[rVV10] HfP2O6F2 (P-3m1), isolated sheet, 2L: cleavage energy = 0.30 J/m2
[r2SCAN+D3(BJ)] Hf2TaS4Se2 (C2/m), isolated sheet, 3L: cleavage energy = 0.39 J/m2
[rVV10] Nb2Mo3Se10 (niobium molybdenum selenide) (Cm), isolated sheet, 2L: cleavage energy = 0.51 J/m2
[rVV10] Si2Se (Cmcm), isolated sheet, 2L: cleavage energy = 0.39 J/m2
[rVV10] AlB2N3 (P63/mcm), isolated sheet, 5L: cleavage energy = 0.37 J/m2
[HSE06+D3] magnesium telluride (R-3m), isolated sheet, 2L: cleavage energy = 0.17 J/m2
[PET-MAD-S 1.6+D3(BJ) (machine-learned potential)] aluminium monoselenide (P63mc), isolated sheet, 1-layer slab: cleavage energy = 0.26 J/m2
[r2SCAN+D3(BJ)] In2SSe2 (C2/m), isolated sheet, 1-layer slab: cleavage energy = 0.27 J/m2